Computed values

carbon-bridged OSG (SiCOH) with bridging CH2:O = 1:3 (model Si32C16O48H32), reaction Si-C + NH3 → Si-NH2 + H-C of one molecule with one Si-C bond, precursor complex at one representative site, r(Si–C) = 1.87 Å, first shell of attacked Si: 2 O + 2 C, of leaving C: 2 H + 2 Si, at 109°, 110° and 111° from the C–Si bond / r2SCAN+rVV10 (remark: the glass is a bond-switching model) / d(Si–C) between the attacked and leaving atoms: 1.87 Å / Si(attacked)–N(molecule) distance: 4.24 Å / separation between the incoming molecule's N and the transferred H: 1.02 Å / internuclear distance r from the migrating H to the leaving-group C: 3.65 Å
fourth intermediate in the aqueous cleavage of the Si-Sn bond of Si(OH)3-SnH3 (a cluster model of SiGeSn) by water, 3 further explicit waters, in pure water, associative path; at this point: with the bond broken and a new group on the center / ωB97M-V/SMD//B3LYP-D4 / charge of the central Si in Knizia's intrinsic atomic orbital scheme: 1.95 e / net atomic charge of the leaving Sn from IAO population analysis: -0.03 e
low-cristobalite SiO2(101) surface with 4.9 F per 100 Å², etch step (*O)3SiF + CH3F(g) → (*O)2SiF2 + *OCH3 (CH3F breaking the Si-O back bond), cell area 1.63 nm² / HSE06-D3(BJ)//r2SCAN+rVV10 / computed E_gap (thin slab, incl. surface states, before reaction): 8.23 eV / vacuum-aligned HOMO level of the starting slab: -10.3 eV / E_LUMO (slab, before reaction, vs. vacuum): -2.07 eV / computed Eg of the thin slab at the TS, surface states included: 4.35 eV / computed post-reaction thin-slab bandgap (products adsorbed, surface states included): 7.50 eV
D022 Al3Ti [I4/mmm] / r2SCAN+rVV10//rev-vdW-DF2 in VASP / formation energy from the elements: -0.44 eV/atom; vs experiment: formation enthalpy -142.26 kJ/mol, or -0.36861 eV/atom (298 K)
a parallel bilayer of MoSe2 on WSe2 in AbA CaC stacking, sites lettered from the bottom, anions in capitals, strained to a common lattice, doped by two symmetric gates, carriers at 300 K, atoms held fixed / r2SCAN+rVV10 (remark: not checked against measurements) / electronic free energy relative to AbA BcB stacking at a hole density of 3×10¹³ cm⁻²: 0.78 meV per unit cell / electronic free energy relative to AbA BcB stacking at a hole density of 1×10¹³ cm⁻²: 0.95 meV per unit cell / electronic free energy relative to AbA BcB stacking at a hole density of 0.3×10¹³ cm⁻²: 1.02 meV per unit cell / electronic free energy relative to AbA BcB stacking with no carriers: 1.05 meV per unit cell / electronic free-energy difference ΔF from the AbA BcB configuration at 0.3×10¹³ electrons/cm²: 0.93 meV per unit cell / electronic free-energy difference ΔF from the AbA BcB configuration at 1×10¹³ electrons/cm²: 0.67 meV per unit cell
stack of Al2O3 on As-terminated GaAs(001), interface 1, the upper As-terminated (001) face of GaAs against Al2O3 / HISS (remark: one small model of the interface; the same calculation in HSE06 missed its lab check) / height of the GaAs valence band maximum above that of amorphous Al2O3: 4.58 eV / ΔEC = EC(a-Al2O3) − EC(GaAs): 0.30 eV
Ti [P63/mmc], point defect N_{i}, in equilibrium with N2 at 1 bar, compound phases excluded / PBEsol on rescaled r2SCAN geometries (remark: the same calculation in r2SCAN missed its lab check on heats of solution; beyond the dilute limit, so only a formal value) / log₁₀ ceq (dissolved N atoms per host atom, T = 100 °C): 51.4 / log₁₀ ceq (dissolved N atoms per host atom, T = 400 °C): 26.4 / log₁₀ ceq (dissolved N atoms per host atom, T = 800 °C): 15.0
In2O3:Ta (Ia-3, [Ta] = 9.5×10²⁰ cm⁻³, 3.12% of In sites), ordered neutral dopants, site CN = 6 (O neighbors), undoped-host lattice (r2SCAN), site sym. 2, w/o SOC / HSE06 on r2SCAN geometries (remark: this method missed its lab check; another form is close in energy, and other methods may prefer it) / computed energy gap change due to doping, between the band edges of host character: -0.113 eV
SrNiGe [Pnma], r2SCAN structure, axes b < a < c / HSE06 + Boltzmann transport with a constant mean free path (remark: not checked against measurements) / three-axis average of the transverse orbital MR at a field-mean free path product of 100 T nm: 1.4 % / three-axis average of the transverse orbital MR at a field-mean free path product of 1000 T nm: 56 % / three-axis-averaged longitudinal orbital magnetoresistance at Bλ = 100 T·nm: 0.50 % / three-axis-averaged longitudinal orbital magnetoresistance at Bλ = 1000 T·nm: 15 %
Σ67 (337)[1-10] symmetric tilt grain boundary in fluorite CoSi2 / r2SCAN (remark: not checked against measurements; a lower structure may exist; may depend on the cell's size) / grain boundary energy per unit area: 1.049 J/m² / excess volume per area, ΔV/A: 0.12 Å
polar orthorhombic (Pca21) Hf0.5Zr0.5O2 with La on 18.8% of the cation sites and compensating vacancies on 4.69% of the O sites, stress-free, one quasi-random Hf13Zr13La6O61 cell, single domain, axis 1 the long one and 3 along the polarization as counted from fluorite / r2SCAN+rVV10 (remark: not checked against measurements; the polar phase is strongly distorted) / piezoelectric coefficient e31: -0.79 C/m² / piezoelectric coefficient e32: -0.20 C/m² / piezoelectric coefficient e15: 0.23 C/m² / piezoelectric coefficient e24: 0.72 C/m²
pair of neutral Be and Hg atoms in vacuum, lowest state found, referenced to the free atoms / scalar-relativistic CCSD(T) (remark: not checked against measurements) / E_int at R = 0.5 Å: 536.0 eV / E_int at R = 0.6 Å: 312.7 eV / E_int at R = 0.7 Å: 192.6 eV / E_int at R = 0.8 Å: 119.9 eV / E_int at R = 0.9 Å: 75.25 eV / E_int at R = 1 Å: 48.50 eV
amorphous In-Ga-Zn oxide (In:Ga:Zn = 3:1:1), In atom (bonded to 6 O; 3.61 Å from the defect) at interstitial H (charge -1; as H on metal; nearest metals In at 1.8 Å, Ga at 1.8 Å, In at 3.1 Å, Ga at 3.1 Å and In at 3.4 Å) / LAK on r2SCAN geometries (remark: such values missed their lab check, which had only other elements; a learned potential made the glass; usually not the lowest form at this charge) / quadrupole coupling constant C_Q of ¹¹⁵In: -143 MHz
the gas-phase ion-pair formation e⁻ + TaF5(PMe3) → TaF4(PMe3)⁺ + F⁻ + e⁻ / r2SCAN-D4//ωB97X-D3(BJ) (remark: not checked against measurements) / thermodynamic threshold energy at 0 K: 8.91 eV
the gas-phase dissociative electron attachment e⁻ + NbO(OH)3 → Nb(OH)3 + O⁻ / B2GP-PLYP-D3(BJ)//ωB97X-D3(BJ) (remark: not checked against measurements; a ground state's spin is unsure) / thermodynamic threshold energy at 0 K: 6.64 eV
gas-phase reaction AlH2(CH3O) → AlH(CH3O) + H / r2SCAN-D4//PBE0-D3(BJ) (remark: not checked against measurements) / heat of reaction, ΔH, at 298 K: 335.8 kJ mol⁻¹
monoclinic Ga2O3, point defect N_{O}, charge +2, at a 3-fold site of O, C1 symmetry, atom: the defect's N, with 1 O and 2 Ga as neighbours / r2SCAN / largest principal self-force constant with all other atoms frozen: 36.2 eV/Å² / on-site force constant along the intermediate principal axis (all other atoms fixed): 22.0 eV/Å² / minimum principal value of the onsite force-constant tensor Φii (all other atoms clamped): 6.86 eV/Å²
stack of ZrO2 (monoclinic, (010) orientation) between TiN(001) electrodes with its oxygen content raised by 5.5 atoms/nm², O atom (bonded to 4 Zr at 2.20 to 2.23 Å; 4.4 Å into the monoclinic ZrO2(010) from the electrode's outer plane) in a stack / LAK ΔSCF on r2SCAN geometries (remark: atoms' shifts narrowly missed their lab check; one small model of the interface; the shift's zero is unsure by a few tenths of an eV) / ΔEB(O 1s) relative to the m-ZrO2(010) average taken 3–5.5 Å from the metal electrode: 0.04 eV
pair of neutral Sn and W atoms in vacuum, lowest electronic state identified / scalar-relativistic r2SCAN / gap from the lowest to the next electron configuration found with the atoms 1 Å apart: 0.64 eV / gap from the lowest to the next electron configuration found with the atoms 1.1 Å apart: 0.63 eV / gap from the lowest to the next electron configuration found with the atoms 1.2 Å apart: 0.17 eV / gap from the lowest to the next electron configuration found with the atoms 1.3 Å apart: 0.82 eV / gap from the lowest to the next electron configuration found with the atoms 1.4 Å apart: 0.02 eV / gap from the lowest to the next electron configuration found with the atoms 1.5 Å apart: 0.40 eV
H2S on an otherwise clean Co(0001) surface, coverage 1.19 per nm², reacted: split into S (on Co) and 2 × H (on Co), 2 S-H bonds opened / r2SCAN+rVV10 (remark: this method missed its lab check; other products may be lower) / reactive adsorption energy from the gas (negative if exothermic): -3.22 eV
near-interface V_O, monoclinic HfO2(001) on amorphous SiO2, 5.9 Å into the monoclinic HfO2 from interface 1, total charge 0, reaction: among the atoms of the O vacancy + H2, a step that breaks Hf-H, Hf-H and Hf-H and forms Hf-H and Hf-H / HISS (remark: one path at one site in one model; a more direct path may be much lower; not checked against measurements) / barrier for the forward reaction: 0.27 eV / reverse barrier: 0.15 eV
gaseous TaH3Cp2, 10 Pa in 100 Pa N2 / unimolecular rate theory on ωB97M(2)//PBE0-D3(BJ) (remark: the same calculation in ωB97M-V missed its lab check on main-group rates; the fastest channel needs a change of spin, so may be far slower) / log10(k_max / s⁻¹) for total one-step unimolecular decomposition at 100 °C, with k_max an upper bound: -1.7 / log10(k_max / s⁻¹) for total one-step unimolecular decomposition at 200 °C, with k_max an upper bound: 2.4 / log10(k_max / s⁻¹) for total one-step unimolecular decomposition at 300 °C, with k_max an upper bound: 5.0 / log10(k_max / s⁻¹) for total one-step unimolecular decomposition at 400 °C, with k_max an upper bound: 6.2 / lower bound on the temperature at which the total one-step unimolecular decomposition rate reaches 0.01 s⁻¹: 95 °C
added fluorine atom in amorphous Ru50Ta50, mean over cells, at the highest saddle of the easiest endless path / r2SCAN (remark: a learned potential made the glass) / distance from F to the nearest host atom: 2.08 Å / coordination number of F: 4
the gas-phase dissociation GaClBr → GaCl + Br / ωB97M-V//ωB97X-D3(BJ) (remark: not checked against measurements) / dissociation energy at 0 K: 1.36 eV